Compound	Functional	Remark	Result
orthorhombic gallium(001) on top of monoclinic Bi$_{2}$Se$_{3}$O$_{10}$(110)	r2SCAN+rVV10	this method failed a lab check: work of separation	W$_{sep}$ 0.45 J/m2
tetragonal tungsten disilicide (001) on top of cubic chromium(100)	r2SCAN+rVV10	-	W$_{sep}$ 3.85 J/m2; shortest distance across the interface 2.32 Å; work function difference (WSi$_{2}$ minus Cr) 0.78 eV
cubic YZn(100) on top of orthorhombic platinum silicide (100)	r2SCAN+rVV10	-	W$_{sep}$ 3.63 J/m2; shortest distance across the interface 2.73 Å; work function difference (YZn minus PtSi) -2.03 eV
P63/mmc Sc2O2S(0001) on P63/mmc MgMoN2(0001)	r2SCAN+rVV10	-	W$_{sep}$ 0.92 J/m2; shortest distance across the interface 2.04 Å; dipole-induced potential shift at the interface -0.26 eV
hexagonal aluminum nitride (11-20) on top of monoclinic ScAl$_{3}$N$_{4}$(010) [wurtzite (11-20)]	r2SCAN+rVV10	-	W$_{sep}$ 4.63 J/m2; shortest distance across the interface 1.87 Å; dipole-induced potential shift at the interface 0.89 eV
monoclinic CuAl(11-2) on top of tetragonal cadmium tin arsenide (110)	r2SCAN+rVV10	this method failed a lab check: work of separation	W$_{sep}$ 1.46 J/m2
cubic rubidium sulfide (110) on top of triclinic Te$_{3}$SeO$_{8}$(001)	r2SCAN+rVV10	-	W$_{sep}$ 0.45 J/m2; shortest distance across the interface 2.22 Å; dipole-induced potential shift at the interface -1.40 eV
cubic sodium(110) on top of monoclinic vanadium pentoxide (001)	r2SCAN+rVV10	this method failed a lab check: work of separation	W$_{sep}$ 3.01 J/m2
lanthanum oxychloride (001) (matlockite type) covered by Pt$_{3}$Sn(111)	r2SCAN+rVV10	this method failed a lab check: a work of adhesion's change between two substrates	W$_{sep}$ 0.38 J/m2; adhesion energy W$_{ad}$ (capped at twice the metal's surface energy) 0.38 J/m2; angle of contact 141 degrees
Fd-3m MgSc2S4(100) on I-42m Cu2CdSnS4(001)	r2SCAN+rVV10	-	W$_{sep}$ 0.65 J/m2; shortest distance across the interface 2.26 Å; dipole-induced potential shift at the interface 0.48 eV
rhombohedral gallium oxide (0001) on top of trigonal magnesium bromide (0001)	r2SCAN+rVV10	-	W$_{sep}$ 0.30 J/m2; shortest distance across the interface 2.90 Å; dipole-induced potential shift at the interface 0.44 eV
cubic YIr$_{2}$(110) on top of rhombohedral RbTmO$_{2}$(10-14)	r2SCAN+rVV10	this method failed a lab check: work of separation	W$_{sep}$ 1.75 J/m2
orthorhombic SrN$_{6}$(001) on top of tin selenide (010) (Cmcm)	r2SCAN+rVV10	-	W$_{sep}$ 0.19 J/m2; shortest distance across the interface 3.30 Å; dipole-induced potential shift at the interface -0.17 eV
hexagonal scandium oxysulfide (0001) on top of rhombohedral indium monoselenide (0001)	r2SCAN+rVV10	-	W$_{sep}$ 0.26 J/m2; shortest distance across the interface 3.22 Å; dipole-induced potential shift at the interface 0.09 eV
hexagonal ruthenium(0001) on top of cubic LaMg$_{3}$(111)	r2SCAN+rVV10	-	W$_{sep}$ 3.17 J/m2; shortest distance across the interface 2.68 Å; work function difference (Ru minus LaMg$_{3}$) 1.48 eV
hexagonal boron nitride (0001) on top of orthorhombic red lead (110)	r2SCAN+rVV10	-	W$_{sep}$ 0.31 J/m2; shortest distance across the interface 3.14 Å; dipole-induced potential shift at the interface -0.19 eV